Relaxed structures from a DFT study of Fe on Ga's site near the interface of amorphous Al2O3 on amorphous InGaZnO4

They can include metastable forms and reference structures, such as a clean host or a free molecule. Learned potentials proposed many of the starting structures, and made any amorphous part.

A periodic cell (Al52FeGa19In20O158Zn20, charge +1, net moment 2 μB), relaxed in r2SCAN:
270
Lattice="11 0 0 0 11 0 0 0 25.6374" pbc="T T T"
O 7.582 9.456 0.237
O 0.286 9.864 0.264
Fe 8.154 3.617 0.397
In 2.572 3.926 0.504
Zn 6.788 0.16 0.614
O 5.715 7.171 0.647
Zn 3.6 0.495 0.697
O 8.845 5.192 1.085
Ga 5.725 5.316 1.097
In 10.906 6.082 1.123
In 3.579 7.478 1.101
O 1.382 7.637 1.111
In 9.412 9.061 1.103
O 6.084 3.265 1.22
O 3.864 5.348 1.326
O 3.131 2.199 1.633
O 9.046 2.682 1.562
O 3.346 9.726 1.563
Zn 0.013 2.816 1.695
O 0.355 0.918 1.758
Zn 1.487 9.542 1.849
O 5.581 0.314 2.148
O 0.864 4.442 2.189
O 9.684 7.421 2.517
Ga 5.846 2.062 2.574
O 8.865 10.447 2.636
O 6.399 5.576 2.896
Zn 8.421 5.764 2.963
O 4.363 7.69 3.103
Ga 10.442 0.214 3.181
Ga 2.913 1.985 3.434
In 4.366 9.872 3.432
O 0.469 9.636 3.518
Zn 8.869 2.797 3.578
O 1.155 6.673 3.709
O 7.227 1.89 3.768
O 4.666 2.644 3.894
Zn 5.035 4.676 4.028
Ga 1.355 4.824 3.975
Ga 10.794 7.874 3.964
O 2.95 0.3 4.106
O 9.301 4.514 4.226
O 1.677 2.949 4.341
Zn 2.963 7.083 4.326
In 6.107 7.353 4.314
O 10.111 1.475 4.448
O 6.167 9.431 4.368
In 7.623 10.89 4.413
O 3.231 5.137 4.576
Zn 1.693 10.106 5.029
O 7.988 6.917 5.051
O 3.086 8.801 5.172
O 6.233 4.143 5.527
Ga 5.715 2.357 5.553
Zn 0.127 2.752 5.648
O 10.721 8.031 5.757
O 8.947 10.135 5.832
O 0.808 4.797 5.863
In 8.293 4.986 5.971
O 6.671 0.905 6.07
O 5.124 6.769 6.115
In 2.766 3.967 6.351
O 4.117 2.253 6.564
Zn 0.335 6.44 6.725
In 8.771 8.204 6.707
O 1.002 10.65 6.765
In 3.996 8.249 6.981
In 9.957 0.396 7.13
Zn 2.769 0.829 7.108
O 9.723 2.523 7.114
O 1.482 2.45 7.173
Zn 5.656 5.343 7.395
O 9.457 6.223 7.398
O 4.229 10.341 7.392
O 1.853 7.536 7.596
O 7.441 4.432 7.808
O 7.023 8.766 7.807
In 6.393 10.806 7.803
Ga 0.925 9.133 7.855
O 3.98 4.462 7.983
O 8.37 0.362 8.529
Ga 4.352 2.686 8.534
O 10.192 8.912 8.468
In 8.04 2.559 8.555
O 6.024 1.889 8.653
In 0.237 3.062 8.773
Zn 8.543 5.534 9.038
O 3.303 1.137 9.102
O 4.235 8.261 9.104
O 10.876 0.994 9.285
O 5.94 6.058 9.294
O 1.972 9.685 9.349
Ga 3.879 10.151 9.299
Zn 2.274 7.511 9.581
O 9.46 3.843 9.653
In 6.339 8.109 9.674
O 5.662 10.4 9.945
Zn 1.592 0.492 9.972
O 1.647 3.925 10.003
Ga 10.003 7.968 10.095
O 8.334 7.101 10.221
O 4.498 3.392 10.381
Ga 4.709 5.254 10.372
O 0.481 6.947 10.392
In 9.326 0.232 10.509
Zn 5.977 1.406 10.577
O 7.906 1.787 10.699
O 3.197 6.351 10.795
Ga 2.828 3.015 11.173
O 9.754 9.377 11.313
O 2.074 1.404 11.566
In 1.195 5.356 11.627
In 9.15 3.09 11.715
O 3.442 9.339 11.772
O 5.42 5.898 12.043
Zn 7.509 6.401 11.993
Ga 4.242 7.486 11.977
O 5.951 8.423 11.992
O 5.162 1.228 12.28
O 10.983 3.67 12.304
Zn 5.094 10.309 12.281
O 10.069 1.028 12.454
O 8.119 4.688 12.472
O 2.791 4.185 12.572
Ga 0.871 1.276 12.919
Ga 9.824 8.961 13.134
O 8.335 7.791 13.279
Ga 2.315 9.133 13.256
Zn 4.33 4.857 13.441
O 0.566 8.307 13.413
O 3.246 7.374 13.494
O 0.54 5.653 13.648
Ga 5.954 2.029 13.686
O 7.82 2.22 13.753
Ga 6.714 8.471 13.816
O 1.539 10.785 13.786
O 5.876 3.834 14.02
Al 0.056 4.021 14.103
Al 7.727 4.11 14.089
O 6.293 10.231 14.054
O 0.762 2.377 14.352
O 9.538 10.02 14.61
Al 0.648 7.03 14.658
In 9.325 1.129 14.788
O 9.411 3.837 14.866
O 7.45 5.628 15.06
O 3.119 9.284 15.06
O 5.718 7.642 15.23
O 4.117 5.725 15.327
Al 3.637 7.552 15.309
O 5.338 1.477 15.38
Al 1.944 10.51 15.521
O 10.226 7.319 15.648
O 1.978 6.806 15.748
Al 6.202 10.958 15.666
O 3.06 3.414 15.77
Al 5.809 5.751 15.834
O 0.681 4.277 15.987
Al 8.655 6.558 16.021
Al 1.39 2.53 16.064
Al 2.457 5.07 16.065
Al 9.841 9.063 16.141
O 7.84 0.363 16.221
O 2.252 1.023 16.278
O 8.166 8.303 16.32
O 0.523 9.739 16.308
Al 4.601 2.803 16.379
O 10.51 1.908 16.534
Al 9.786 3.609 16.675
O 5.73 4.154 16.767
O 5.537 9.786 16.788
Al 6.51 8.257 16.934
O 8.938 5.211 17.184
O 8.059 2.876 17.251
O 3.952 7.706 17.286
O 6.636 6.431 17.379
Al 7.262 4.402 17.613
O 2.781 10.246 17.742
Al 7.886 1.21 17.772
O 2.51 5.224 17.847
O 4.305 2.004 17.911
Al 4.207 9.347 17.855
O 1.543 2.621 18.035
Al 1.047 9.669 18.005
Al 2.66 1.111 18.125
Al 2.711 6.907 18.307
O 10.149 9.173 18.39
O 10.337 3.583 18.482
O 1.374 8.028 18.496
O 6.475 0.577 18.634
Al 10.873 1.825 18.6
Al 1.151 4.33 18.67
O 6.729 8.544 18.712
O 0.854 0.24 18.809
O 9.299 0.871 18.764
O 0.15 5.83 18.86
Al 9.47 5.138 19.137
Al 7.202 6.838 19.15
Al 10.701 7.534 19.158
O 7.49 4.821 19.321
O 8.955 6.925 19.275
Al 5.134 1.586 19.457
O 4.55 9.388 19.649
Al 9.477 10.335 19.609
Al 6.375 10.017 19.786
O 3.345 0.987 19.881
O 3.417 6.764 19.935
O 0.408 1.935 20.41
O 6.04 2.857 20.441
O 1.792 4.245 20.404
O 5.947 6.433 20.36
O 7.998 10.182 20.488
Al 0.96 0.234 20.691
Al 4.822 7.796 20.747
Al 6.201 4.67 20.791
O 2.096 9.822 20.847
O 5.576 0.416 20.871
O 9.826 4.835 20.861
O 0.106 7.666 20.898
Al 3.765 10.576 20.912
Al 2.902 5.487 21.047
O 10.443 10.378 21.05
Al 1.144 3.006 21.532
O 6.175 8.828 21.478
O 4.348 4.605 21.628
Al 10.956 6.038 21.65
Al 6.628 1.719 21.824
Al 1.681 8.246 21.752
O 3.58 8.193 22.03
O 1.707 6.281 22.102
Al 7.593 9.647 22.121
O 8.321 2.381 22.31
Al 9.049 4.189 22.337
O 7.297 4.867 22.264
O 0.983 0.501 22.516
O 2.58 2.562 22.588
O 10.982 3.637 22.701
O 3.845 10.992 22.725
Al 4.107 3.415 22.92
Al 10.605 10.261 22.853
O 6.985 0.137 22.991
O 9.819 6 23.03
O 9.055 9.098 22.987
O 5.607 2.474 23.092
Al 2.44 0.893 23.322
O 0.76 8.866 23.273
O 5.087 6.435 23.592
Al 4.159 7.877 23.645
Al 6.64 5.73 23.673
Al 5.332 10.828 23.683
Al 9.28 7.485 23.766
Al 8.739 1.749 23.928
O 10.012 0.528 24.218
O 7.604 7.145 24.207
O 5.359 9.13 24.247
Al 0.04 3.842 24.422
O 9.246 3.541 24.486
O 4.069 3.489 24.703
O 2.833 7.991 24.765
O 2.16 0.495 24.978
Al 5.723 2.684 24.971
O 6.675 4.547 25.039
Al 1.052 8.36 25.01
O 5.177 0.846 25.139
O 7.479 1.934 25.201
O 0.984 5.093 25.185
O 10.252 7.635 25.244
Al 6.562 8.204 25.184
O 0.614 2.524 25.419
Al 0.459 0.687 25.535

A periodic cell (Al52FeGa19In20O158Zn20, charge +1, net moment 4 μB), relaxed in r2SCAN:
270
Lattice="11 0 0 0 11 0 0 0 25.6374" pbc="T T T"
O 7.59 9.476 0.241
O 0.292 9.904 0.238
Fe 8.199 3.705 0.399
In 2.588 3.95 0.476
Zn 6.812 0.179 0.638
Zn 3.609 0.535 0.699
O 5.734 7.19 0.667
O 8.855 5.208 1.046
Ga 5.702 5.322 1.095
In 3.602 7.527 1.083
O 1.409 7.708 1.124
In 9.428 9.091 1.078
O 5.966 3.247 1.19
In 10.982 6.143 1.184
O 3.846 5.388 1.316
O 3.087 2.225 1.632
O 9.064 2.727 1.569
Zn 0.035 2.853 1.64
O 3.366 9.768 1.563
O 0.338 0.955 1.716
Zn 1.501 9.623 1.827
O 5.612 0.32 2.18
O 0.844 4.461 2.216
O 9.682 7.434 2.509
Ga 5.842 2.083 2.573
O 8.862 10.473 2.613
O 6.41 5.569 2.881
Zn 8.419 5.838 3.019
O 4.364 7.711 3.098
Ga 10.435 0.252 3.151
Ga 2.906 2.011 3.435
In 4.367 9.895 3.439
O 0.463 9.671 3.496
Zn 8.887 2.821 3.576
O 1.137 6.689 3.68
O 7.237 1.926 3.753
O 4.659 2.659 3.896
Zn 5.03 4.692 4.027
Ga 1.344 4.84 3.99
Ga 10.796 7.913 3.955
O 2.94 0.321 4.096
O 9.305 4.542 4.222
Zn 2.947 7.103 4.295
In 6.088 7.368 4.316
O 10.119 1.49 4.443
O 1.684 2.97 4.363
O 6.16 9.443 4.386
In 7.608 10.914 4.386
O 3.225 5.163 4.573
O 7.981 6.915 5.014
Zn 1.683 10.132 5.018
O 3.068 8.814 5.156
O 6.224 4.159 5.525
Ga 5.701 2.374 5.556
Zn 0.127 2.764 5.653
O 10.709 8.048 5.744
O 8.93 10.147 5.806
O 0.804 4.821 5.869
In 8.284 4.986 5.971
O 6.658 0.919 6.051
O 5.121 6.782 6.118
In 2.761 3.985 6.354
O 4.107 2.267 6.566
Zn 0.319 6.461 6.725
In 8.758 8.219 6.692
O 0.99 10.665 6.755
In 3.974 8.258 6.97
In 9.944 0.409 7.101
Zn 2.757 0.844 7.108
O 9.712 2.536 7.101
O 1.476 2.466 7.175
Zn 5.648 5.358 7.402
O 9.436 6.237 7.384
O 4.214 10.351 7.375
O 1.841 7.551 7.585
O 7.43 4.435 7.806
O 7.014 8.77 7.796
Ga 0.917 9.151 7.849
In 6.385 10.81 7.783
O 3.974 4.472 7.987
O 10.182 8.91 8.446
O 8.366 0.367 8.508
Ga 4.346 2.693 8.538
O 6.017 1.889 8.646
In 8.032 2.56 8.553
In 0.23 3.062 8.777
Zn 8.535 5.533 9.033
O 3.295 1.141 9.103
O 4.22 8.27 9.091
O 10.875 0.993 9.27
O 5.927 6.065 9.297
O 1.962 9.692 9.343
Ga 3.872 10.162 9.282
O 9.451 3.843 9.648
Zn 2.265 7.519 9.576
In 6.325 8.118 9.669
O 5.657 10.4 9.921
Zn 1.583 0.495 9.982
O 1.653 3.902 10.006
Ga 9.996 7.954 10.066
O 8.323 7.099 10.207
O 4.496 3.389 10.38
Ga 4.697 5.254 10.377
O 0.471 6.929 10.367
In 9.327 0.229 10.492
Zn 5.976 1.388 10.572
O 7.902 1.777 10.688
O 3.187 6.356 10.791
Ga 2.832 2.993 11.184
O 9.759 9.368 11.276
O 2.08 1.379 11.586
In 1.195 5.34 11.614
In 9.143 3.075 11.717
O 3.418 9.344 11.786
O 5.413 5.901 12.042
Zn 7.496 6.386 11.982
Ga 4.227 7.489 11.977
O 5.927 8.433 11.982
O 5.159 1.225 12.278
O 10.972 3.667 12.293
Zn 5.063 10.31 12.305
O 10.073 1.019 12.435
O 8.109 4.676 12.466
O 2.8 4.18 12.564
Ga 0.87 1.243 12.937
Ga 9.814 8.938 13.085
O 8.313 7.79 13.244
Ga 2.301 9.129 13.277
Zn 4.332 4.852 13.444
O 0.553 8.287 13.395
O 3.242 7.37 13.498
O 0.561 5.627 13.636
Ga 5.949 2.02 13.692
O 7.817 2.206 13.746
Ga 6.697 8.462 13.807
O 1.505 10.759 13.836
O 5.875 3.824 14.019
Al 0.05 4.006 14.096
Al 7.724 4.104 14.088
O 6.272 10.221 14.06
O 0.775 2.377 14.342
O 9.521 10.012 14.548
Al 0.644 7.005 14.637
In 9.313 1.124 14.796
O 9.406 3.828 14.861
O 7.442 5.618 15.059
O 3.094 9.262 15.079
O 5.72 7.636 15.234
O 4.116 5.712 15.327
Al 3.629 7.535 15.315
O 5.339 1.47 15.388
O 10.198 7.285 15.592
Al 1.914 10.467 15.586
O 1.966 6.791 15.736
Al 6.193 10.946 15.675
O 3.054 3.397 15.775
Al 5.807 5.739 15.847
O 0.672 4.262 15.995
Al 8.642 6.528 16.045
Al 9.819 9.029 16.031
Al 1.379 2.514 16.064
Al 2.449 5.057 16.056
O 7.841 0.33 16.225
O 2.229 1.003 16.29
O 8.175 8.293 16.328
Al 4.589 2.786 16.396
O 0.456 9.707 16.355
O 10.5 1.892 16.514
Al 9.781 3.593 16.683
O 5.723 4.141 16.782
O 5.526 9.774 16.798
Al 6.513 8.252 16.944
O 8.053 2.842 17.243
O 8.925 5.181 17.194
O 3.95 7.687 17.279
O 6.648 6.427 17.381
Al 7.264 4.364 17.627
O 2.728 10.194 17.718
Al 7.893 1.18 17.78
O 2.509 5.22 17.83
Al 4.18 9.332 17.846
O 4.28 1.965 17.915
O 1.53 2.604 18.04
Al 2.627 1.071 18.134
Al 0.983 9.615 18.069
Al 2.721 6.89 18.315
O 10.318 3.546 18.497
O 1.37 7.974 18.543
O 6.474 0.561 18.64
Al 10.875 1.814 18.639
O 10.187 9.126 18.56
Al 1.161 4.322 18.654
O 6.757 8.536 18.719
O 0.857 0.234 18.832
O 9.307 0.85 18.777
O 0.129 5.772 18.895
Al 9.463 5.078 19.218
Al 7.212 6.823 19.158
O 7.473 4.774 19.336
O 8.95 6.863 19.337
Al 10.702 7.47 19.272
Al 5.108 1.547 19.46
O 4.555 9.37 19.632
Al 9.479 10.329 19.659
Al 6.381 10.004 19.79
O 3.332 0.923 19.884
O 3.456 6.762 19.927
O 1.895 4.259 20.343
O 5.989 2.833 20.438
O 5.952 6.421 20.352
O 0.452 1.945 20.453
O 7.991 10.2 20.514
Al 0.971 0.226 20.722
Al 4.843 7.793 20.734
Al 6.16 4.652 20.777
O 5.566 0.386 20.877
O 9.789 4.727 20.946
O 2.065 9.782 20.854
Al 3.751 10.504 20.932
O 0.116 7.501 21.002
Al 2.958 5.503 21.051
O 10.441 10.396 21.094
Al 1.316 3.019 21.481
O 6.195 8.808 21.474
O 4.386 4.606 21.634
Al 6.607 1.688 21.799
Al 0.07 5.804 21.813
Al 1.669 8.191 21.771
O 3.615 8.248 22.008
Al 7.599 9.634 22.137
O 8.275 2.353 22.233
O 1.835 6.3 22.156
O 7.204 4.878 22.286
Al 8.88 4.203 22.381
O 2.709 2.468 22.507
O 1.005 0.485 22.55
O 0.471 4.001 22.648
O 3.865 10.939 22.747
Al 4.154 3.397 22.906
Al 10.61 10.254 22.876
O 6.998 0.125 23.006
O 9.062 9.091 23.004
O 5.636 2.449 23.108
O 9.811 5.957 23.099
Al 2.48 0.867 23.319
O 0.76 8.859 23.285
O 5.049 6.459 23.623
Al 4.155 7.92 23.632
Al 6.599 5.771 23.694
Al 5.355 10.832 23.701
Al 9.297 7.475 23.768
Al 8.732 1.759 23.859
O 10.001 0.541 24.195
O 9.322 3.547 24.176
O 7.602 7.163 24.206
Al 0.088 3.943 24.331
O 5.372 9.14 24.262
O 4.079 3.501 24.683
O 2.841 8.043 24.764
O 2.174 0.549 24.988
Al 5.733 2.686 24.987
Al 1.062 8.389 25.012
O 6.685 4.599 25.069
O 5.212 0.852 25.163
O 7.529 2.004 25.19
O 0.986 5.146 25.242
Al 6.572 8.22 25.195
O 0.581 2.58 25.347
O 10.26 7.645 25.265
Al 0.452 0.736 25.487

A periodic cell (Al52FeGa19In20O158Zn20, charge -1, net moment 2 μB), relaxed in r2SCAN:
270
Lattice="11 0 0 0 11 0 0 0 25.6374" pbc="T T T"
O 7.577 9.481 0.206
O 0.299 9.921 0.223
Fe 8.189 3.699 0.473
In 2.564 3.96 0.477
Zn 6.938 0.245 0.676
Zn 3.561 0.556 0.688
O 5.718 7.179 0.652
In 9.419 9.104 1.045
Ga 5.709 5.296 1.074
In 3.58 7.505 1.07
O 1.39 7.711 1.121
O 5.869 3.222 1.174
O 8.922 5.272 1.153
In 10.925 6.138 1.178
O 3.847 5.382 1.287
O 3.072 2.22 1.638
O 9.084 2.714 1.644
Zn 0.006 2.903 1.622
O 3.348 9.809 1.566
O 0.365 0.985 1.716
Zn 1.475 9.623 1.836
O 0.922 4.479 2.18
O 5.807 0.284 2.332
O 8.79 10.614 2.439
O 9.643 7.536 2.516
Ga 5.798 2.112 2.58
O 6.375 5.544 2.871
Zn 8.424 5.824 3.008
Ga 10.369 0.293 3.089
O 4.28 7.694 3.079
Ga 2.833 2.033 3.438
O 0.4 9.723 3.482
In 4.265 9.873 3.474
Zn 8.867 2.872 3.585
O 1.048 6.717 3.695
O 7.178 2.07 3.801
O 4.592 2.674 3.892
Zn 4.983 4.688 3.992
Ga 1.323 4.874 3.979
Ga 10.727 7.974 3.969
O 2.884 0.351 4.116
In 7.372 10.911 4.126
O 9.379 4.557 4.276
Zn 2.867 7.118 4.28
In 6.017 7.312 4.297
O 1.613 3.007 4.359
O 6.023 9.376 4.436
O 10.11 1.466 4.478
O 3.196 5.186 4.566
O 7.928 6.876 4.983
Zn 1.599 10.19 5.04
O 2.958 8.837 5.128
Ga 5.682 2.417 5.526
O 6.172 4.213 5.537
O 8.767 10.064 5.465
Zn 0.117 2.969 5.678
O 10.644 8.123 5.768
O 6.54 0.872 5.92
O 0.845 4.923 5.903
In 8.285 4.976 5.986
O 5.044 6.82 6.13
In 2.779 4.075 6.409
In 9.761 0.551 6.488
O 4.108 2.34 6.597
In 8.65 8.239 6.586
O 0.826 10.757 6.733
Zn 0.273 6.542 6.755
In 3.866 8.295 6.947
O 9.687 2.649 7.01
Zn 2.703 0.937 7.117
O 1.473 2.545 7.189
O 4.117 10.403 7.325
Zn 5.645 5.401 7.382
O 9.39 6.307 7.399
O 1.731 7.685 7.619
In 6.324 10.826 7.671
O 7.406 4.44 7.814
O 7.012 8.816 7.788
Ga 0.8 9.299 7.903
O 8.406 0.421 8.133
O 3.992 4.52 8.058
In 8.066 2.558 8.516
O 6.05 1.878 8.637
Ga 4.386 2.716 8.565
O 10.099 9.048 8.625
In 0.228 3.063 8.812
Zn 8.519 5.524 9.039
O 3.295 1.182 9.128
O 4.175 8.326 9.063
Ga 3.846 10.223 9.235
O 5.923 6.12 9.274
O 1.929 9.77 9.362
O 10.906 1.134 9.56
Zn 2.243 7.599 9.587
O 9.421 3.817 9.653
In 6.3 8.156 9.658
O 5.662 10.4 9.838
O 1.698 3.888 10.017
In 9.321 10.912 9.981
Zn 1.607 0.528 10.117
Ga 9.984 7.898 10.138
O 8.312 7.07 10.242
Ga 4.685 5.28 10.326
O 4.542 3.411 10.395
O 0.486 6.917 10.386
Zn 6.088 1.282 10.556
O 8.041 1.511 10.587
O 3.195 6.399 10.769
Ga 2.883 2.99 11.199
O 9.772 9.366 11.309
In 1.217 5.321 11.599
O 2.175 1.385 11.709
In 9.192 2.843 11.709
O 3.387 9.354 11.822
O 5.436 5.92 12.013
Zn 7.526 6.268 11.964
Ga 4.226 7.503 11.968
O 5.897 8.479 11.973
O 5.207 1.222 12.248
O 10.956 3.677 12.249
O 8.12 4.523 12.4
Zn 5.022 10.321 12.354
O 2.841 4.218 12.544
O 10.116 1.074 12.774
Ga 0.938 1.262 13.048
Ga 9.802 8.928 13.1
O 8.31 7.735 13.226
Ga 2.297 9.119 13.317
Zn 4.362 4.889 13.419
O 0.558 8.272 13.421
O 3.269 7.353 13.508
Ga 5.927 2.03 13.693
O 0.614 5.599 13.655
O 7.78 2.175 13.783
Ga 6.698 8.433 13.764
O 1.53 10.747 13.916
O 5.873 3.835 14.029
Al 0.061 3.985 14.029
Al 7.757 4.048 14.057
O 6.268 10.19 14.064
O 1.002 2.521 14.342
Al 0.668 6.98 14.647
O 9.496 9.927 14.594
In 9.313 1.061 14.784
O 9.453 3.807 14.84
O 7.478 5.57 15.039
O 3.127 9.236 15.107
O 5.75 7.603 15.225
O 4.138 5.695 15.342
Al 3.663 7.51 15.32
O 5.326 1.443 15.386
O 10.224 7.231 15.61
O 1.991 6.78 15.75
Al 1.955 10.436 15.652
Al 6.2 10.924 15.667
O 3.084 3.4 15.839
Al 5.838 5.68 15.823
Al 8.661 6.482 16.04
Al 1.418 2.521 16.089
O 0.682 4.264 16.136
Al 2.469 5.051 16.083
Al 9.841 8.97 16.056
O 7.841 0.298 16.227
O 2.255 0.995 16.316
Al 4.607 2.755 16.418
O 8.202 8.234 16.363
O 0.474 9.666 16.382
O 10.544 1.869 16.472
Al 9.841 3.576 16.663
O 5.755 4.095 16.783
O 5.545 9.748 16.795
Al 6.524 8.211 16.93
O 8.085 2.801 17.231
O 8.939 5.141 17.192
O 3.978 7.667 17.289
O 6.657 6.383 17.369
Al 7.296 4.316 17.621
O 2.736 10.161 17.707
Al 7.909 1.148 17.776
Al 4.202 9.313 17.844
O 4.301 1.929 17.934
O 2.55 5.217 17.854
O 1.549 2.577 18.071
Al 0.991 9.585 18.094
Al 2.64 1.05 18.153
Al 2.75 6.882 18.328
O 10.321 3.508 18.503
O 6.494 0.531 18.647
Al 1.165 4.314 18.609
O 1.383 7.945 18.559
O 10.196 9.094 18.578
Al 10.894 1.793 18.651
O 6.764 8.498 18.71
O 0.874 0.21 18.841
O 9.33 0.815 18.764
O 0.123 5.747 18.878
Al 7.216 6.783 19.144
Al 9.472 5.037 19.225
O 7.485 4.724 19.334
O 8.951 6.823 19.346
Al 10.704 7.434 19.277
Al 5.12 1.504 19.475
O 4.565 9.341 19.626
Al 9.485 10.305 19.668
Al 6.391 9.964 19.789
O 3.34 0.878 19.895
O 3.477 6.752 19.94
O 1.9 4.26 20.316
O 5.957 6.378 20.334
O 0.459 1.929 20.462
O 5.984 2.791 20.454
O 7.996 10.183 20.519
Al 0.98 0.21 20.731
Al 4.861 7.761 20.737
Al 6.156 4.613 20.776
O 2.063 9.76 20.846
O 5.565 0.338 20.875
O 9.803 4.685 20.955
Al 2.965 5.485 21.046
O 0.121 7.475 20.999
Al 3.762 10.455 20.956
O 10.447 10.384 21.097
O 6.222 8.761 21.449
Al 1.335 3.024 21.46
O 4.385 4.573 21.624
Al 6.593 1.633 21.826
Al 0.09 5.784 21.83
Al 1.668 8.183 21.771
O 3.638 8.281 21.997
O 1.867 6.318 22.147
Al 7.589 9.617 22.145
O 8.249 2.301 22.226
O 7.194 4.853 22.281
Al 8.855 4.158 22.36
O 1.01 0.467 22.547
O 2.723 2.441 22.467
O 0.57 4.048 22.637
O 3.87 10.93 22.768
Al 4.153 3.372 22.908
Al 10.608 10.253 22.885
O 6.954 0.081 23.008
O 9.062 9.09 23
O 5.623 2.41 23.126
O 9.827 5.972 23.087
Al 2.481 0.866 23.309
O 0.763 8.857 23.276
O 5.041 6.44 23.571
Al 4.15 7.902 23.624
Al 6.591 5.749 23.701
Al 9.289 7.471 23.762
Al 5.342 10.817 23.76
Al 8.754 1.801 23.884
O 9.358 3.549 24.061
O 10.002 0.549 24.192
O 7.589 7.158 24.188
Al 0.091 3.973 24.302
O 5.356 9.112 24.261
O 4.054 3.475 24.674
O 2.83 8.031 24.752
O 2.159 0.573 24.973
Al 5.73 2.671 25.01
Al 1.048 8.385 25.012
O 6.676 4.59 25.072
O 5.211 0.825 25.229
O 7.532 1.983 25.201
O 0.978 5.174 25.222
O 10.257 7.667 25.242
Al 6.567 8.214 25.198
O 0.568 2.603 25.327
Al 0.445 0.76 25.492
